{"compound": "Rh3CuPd2", "space_group": "P-62m", "method": "LDA", "remark": "doubtful: it includes the strain energy of another functional's geometry", "energy relative to the composition-weighted average of RhCu and RhPd in their P-6m2 forms [meV per atom]": 4.545}